{"formula": "Cs3V2Br9", "sg": "P6_3/mmc", "xc": "r2SCAN+U", "remark": "the magnetic order is undecided", "net moment [μB per atom]": 0.29}
{"formula": "PBrCl2", "sg": "Pnma", "xc": "PBE+D3", "density [g/cm³]": 2.53}
{"formula": "Fr2SnAs2", "sg": "Ibam", "xc": "r2SCAN", "energy of formation [eV per atom]": -0.53}
{"formula": "YNbPd2Sn2", "sg": "I-42d", "xc": "r2SCAN with spin-orbit coupling", "band gap with spin-orbit coupling in r2SCAN [eV]": 0.78}
{"formula": "Na2CuBe3As3", "sg": "Imm2", "xc": "r2SCAN+rVV10", "density [g/cm³]": 4.13, "energy above competing phases [meV/atom]": 91, "cohesive energy [eV/atom]": 3.34}
{"formula": "SrCrO3", "sg": "Pm-3m", "xc": "r2SCAN+U", "energy of formation [eV per atom]": -2.63}
{"formula": "Ca3MnN3", "sg": "Cmcm", "xc": "r2SCAN", "energy of formation [eV per atom]": -1.04}
{"formula": "PaSe2Br", "sg": "P2_1/m", "xc": "optB86b-vdW", "density [g/cm³]": 7.08, "energy above competing phases [meV/atom]": -14}